* diamond (C), Be_C-Si_C pair, charge -1, spin 1/2, about C3v symmetry: HSE06 hybrid DFT net unpaired spin on all beryllium atoms combined 0.23 electrons, net unpaired spin on all carbon atoms combined 0.47 electrons, net unpaired spin on all silicon atoms combined 0.29 electrons
* beta-Ga2O3, Be_Ga-Li_Ga pair, charge -2, spin 1/2, on the Ga site with 4 O at a mean 1.84 Å and the Ga site with 6 O at a mean 2.00 Å, about C1 symmetry: DD-PBE0 on HSE06 geometries net unpaired spin on all beryllium atoms combined -0.01 electrons, net unpaired spin on all gallium atoms combined -0.01 electrons, net unpaired spin on all lithium atoms combined 0.00 electrons, net unpaired spin on all oxygen atoms combined 1.02 electrons